Simulation summary

| Formula | Space group | Case | Functional | Result | experiment |
|---|---|---|---|---|---|
| C$_{8}$H$_{8}$OSe$_{2}$ | P-1, no. 2 | at 0.5 GPa | BEEF-vdW | calculated E$_{g}$^dir 1.930 eV | - |
| SnGeSTe | Pm, no. 6 | +1.5% uniaxial strain along [010] | GGA-PBEsol | calculated E$_{g}$^dir 0.601 eV | - |
| LiNbO3-type zinc metagermanate | - | - | PBE0 | calculated E$_{g}$^dir 4.328 eV; median energy of optical excitations 12.67 eV | - |
| BaPbAg2Te2F2 | P4mm | - | evGW0@r²SCAN | calculated E$_{g}$^dir 1.735 eV | - |
| LiO$_{2}$Cl | P4$_{2}$/ncm, no. 138 | - | rev-vdW-DF2 | calculated E$_{g}$^dir 2.428 eV | - |
| GeAs4STe6 | P-3m1 | - | HSE | calculated E$_{g}$^dir 0.587 eV | - |
| SrCd$_{2}$As$_{2}$ | P-3m1, no. 164 | +1.6% uniaxial strain along [0001] | TPSS | calculated E$_{g}$^dir 0.179 eV | - |
| B20 CoSi | P213 | -1.5% biaxial strain in the (110) plane | B3LYP | calculated E$_{g}$^dir 0.606 eV | - |
| MgHgZn8Se6Te4 | C2 | - | r²SCANh | calculated E$_{g}$^dir 1.756 eV | - |
| Ga$_{5}$PAs$_{3}$Sb | Imm2, no. 44 | - | HSE12s+SOC | calculated E$_{g}$^dir 0.994 eV; harmonic average of the effective mass of holes over crystal directions 0.141 m0 | - |
| B2 magnesia | - | - | WC | calculated E$_{g}$^dir 3.438 eV | MgO (Fm-3m): band gap = 7.8 eV (direct) |
| La4SeS3O4 | Cm | at 2 GPa | PBEsol+D3(BJ) | calculated E$_{g}$^dir 1.731 eV | - |